Crystal; Symmetry; System; Method; Remark; Surface energy [J/m2]
IrCa₂Sr; Cmcm; (001) surface, 4.6 Å thick; PET-MAD-S 1.6 (machine-learned potential); -; 0.55
ScKO₂; P6₃/mmc; (112̄0) surface, 6.4 Å thick; MACE-MPA-0 (machine-learned potential); -; 0.76
Ti2Au2C; R-3m; (10-11) surface, 7.9 Å film; HSE; doubtful: it includes the strain energy of another functional's geometry; 1.69
CdCaPH; P6₃mc; (112̄0) surface, 10.5 Å thick; PET-MAD-S 1.6 (machine-learned potential); -; 0.76
AgInSe2; Pna21; (010) surface, 17.1 Å film; r²SCAN; -; 0.32
Pd₄Mo; R3̄m; (101̄1) surface, 4.7 Å thick; HSE; doubtful: it includes the strain energy of another functional's geometry; 1.63
Rh₂B; Pnma; (010) surface, 7.5 Å thick; HSE; doubtful: it includes the strain energy of another functional's geometry; 1.99
UNCl; P4/nmm; (100) surface, 7.6 Å thick; GGA-PBEsol; -; 0.99
Ga₂Ni₂LaMg; P3̄m1; (112̄0) surface, 6.3 Å thick; r²SCAN; -; 1.33
MoNbO₄; I4̄m2; (100) surface, 6.0 Å thick; r²SCAN; -; 1.36
InBi₂S₄I; C2/m; (010) surface, 5.9 Å thick; DFT-LDA; doubtful: it includes the strain energy of another functional's geometry; 0.64
TaNi4P2; P42/mnm; (001) surface, 8.7 Å film; r²SCAN; -; 2.17
VAgF₆; C2/m; (100) surface, 11.8 Å thick; r²SCAN; doubtful: it includes the strain energy of another functional's geometry; 0.13
Al2BAs3; Imm2; (010) surface, 5.7 Å film; HSE; -; 1.11
Al₆Fe₅Mn; Cmmm; (010) surface, 12.1 Å thick; GGA-PBEsol; -; 2.20
Rh₂Sb; Pnma; (100) surface, 8.5 Å thick; r²SCAN; -; 1.27